First-principles data

At the rev-vdW-DF2 level, Sn-doped stepped Mo(321) (one dopant atom on the Mo site 2.3 Å below the surface) shows a signed vertical distance of Sn above the clean slab's top atoms of -2.32 Å, an off-site displacement of Sn of 0.03 Å, a nearest-neighbor Sn–Mo distance of 2.77 Å, a net Bader charge of Sn of -0.01 e and a maximum atomic displacement d_max in the host of 0.30 Å.